Simulation summary

We ran r²SCAN+U on Pd₂NiRb₂O₆ (C2/m) and found that its mean combined spin moment of each Ni atom and the polarization it induces is 2 μB.
We ran r2SCAN meta-GGA on InCo₂Ti₂ (Immm) and found that its mean combined spin moment of each Co atom and the polarization it induces is 0.67 μB.
We ran r2SCAN meta-GGA on PtRuNi₂ (I4̄m2) and found that its mean combined spin moment of each Ru atom and the polarization it induces is 0.70 μB.
When CrLaTeO₆ (P3̄1c) is calculated with r²SCAN+U, the mean combined spin moment of each Cr atom and the polarization it induces is 3 μB.
We ran r²SCAN+U on Cr2ReO6 (P42/mnm) and found that its mean combined spin moment of each Cr atom and the polarization it induces is 3 μB and its mean combined spin moment of each Re atom and the polarization it induces is 1 μB.
We ran r2SCAN meta-GGA on TiW2 (P-3m1) and found that its mean combined spin moment of each Ti atom and the polarization it induces is 0.43 μB.
We ran r²SCAN+U on Ba₂VB₂O₆ (C2/m) and found that its mean combined spin moment of each V atom and the polarization it induces is 3 μB.
We ran r2SCAN meta-GGA on Sr3CoTaO7 (Aea2) and found that its mean combined spin moment of each Co atom and the polarization it induces is 3.66 μB.
We ran r²SCAN+rVV10 on MnPS₄ (P1̄) and found that its mean combined spin moment of each Mn atom and the polarization it induces is 4 μB.
We ran r2SCAN meta-GGA on ReCs₂ClF₅ (I4mm) and found that its mean combined spin moment of each Re atom and the polarization it induces is 3 μB.
We ran r²SCAN+U+rVV10 on VScCsI₆ (P312) and found that its mean combined spin moment of each V atom and the polarization it induces is 3 μB.
We ran r2SCAN meta-GGA on thiospinel Rh₄FeCuS₈ and found that its mean combined spin moment of each Fe atom and the polarization it induces is 4.8 μB.
We ran r2SCAN meta-GGA on InPdAgF₆ (P4₂nm) and found that its mean combined spin moment of each Pd atom and the polarization it induces is 2 μB.
We ran r2SCAN meta-GGA on CuMnZr₆ (I4/mmm) and found that its mean combined spin moment of each Mn atom and the polarization it induces is 2.25 μB.
We ran r2SCAN meta-GGA on CrFe₃Ca₄O₁₀ (P2₁/c) and found that its mean combined spin moment of each Cr atom and the polarization it induces is 2.73 μB.
We ran r²SCAN+U+rVV10 on C2H12Fe2N2O10P2 (P21/c) and found that its mean combined spin moment of each Fe atom and the polarization it induces is 5 μB.
When PaInMnO₆ (P312) is calculated with r²SCAN+U, the mean combined spin moment of each Mn atom and the polarization it induces is 3 μB.
When CrV3O9 (C2/c) is calculated with r²SCAN+U, the mean combined spin moment of each Cr atom and the polarization it induces is 3 μB.
We ran r²SCAN+U on CsFe(CO3)2 (R-3) and found that its mean combined spin moment of each Fe atom and the polarization it induces is 5 μB.
We ran r²SCAN+U+rVV10 on CoNaRbBr₄ (P2₁/m) and found that its mean combined spin moment of each Co atom and the polarization it induces is 3 μB.
We ran r²SCAN+U on NiMg₂SbO₆ (P2₁/m) and found that its mean combined spin moment of each Ni atom and the polarization it induces is 1 μB.
When IrBi₆O₁₂ (R3̄) is calculated with r2SCAN meta-GGA, the mean combined spin moment of each Ir atom and the polarization it induces is 2.64 μB.
When RuCoBiSrO₆ (Pc) is calculated with r²SCAN+U, the mean combined spin moment of each Co atom and the polarization it induces is 3 μB and the mean combined spin moment of each Ru atom and the polarization it induces is 3 μB.
When InScY (I4mm) is calculated with r2SCAN meta-GGA, the mean combined spin moment of each Y atom and the polarization it induces is 0.71 μB and the mean combined spin moment of each Sc atom and the polarization it induces is 0.78 μB.
We ran r²SCAN+U on CoZnLi₂F₆ (R3) and found that its mean combined spin moment of each Co atom and the polarization it induces is 3 μB.
When ordered Na₀.₅Li₀.₅FeP (P4mm) is calculated with r2SCAN meta-GGA, the mean combined spin moment of each Fe atom and the polarization it induces is 2.67 μB.
We ran r²SCAN+rVV10 on C₅H₉GdN₂O₈ (C222₁) and found that its mean combined spin moment of each Gd atom and the polarization it induces is 7 μB.
We ran r2SCAN meta-GGA on Ga₂Co₂Sr (Fddd) (remark: With all its spins parallel, the crystal lies 43 meV per spin above this order in r2SCAN, which is far less than in the model. So its spins don't follow the model, and none of these values can be relied on) and found that its mean combined spin moment of each Co atom and the polarization it induces is 0.79 μB.
When MnAgO₃ (Im3̄) is calculated with r2SCAN meta-GGA, the mean combined spin moment of each Mn atom and the polarization it induces is 3.36 μB.
When Eu₂CN₂Cl₂ (C2/m) is calculated with r²SCAN+U, the mean combined spin moment of each Eu atom and the polarization it induces is 6.99 μB.
We ran r2SCAN meta-GGA on In₃PtRhTi₃ (P6̄) and found that its mean combined spin moment of each Ti atom and the polarization it induces is 0.45 μB.
We ran r2SCAN meta-GGA on FeBiO₃ (R3m) and found that its mean combined spin moment of each Fe atom and the polarization it induces is 4.69 μB.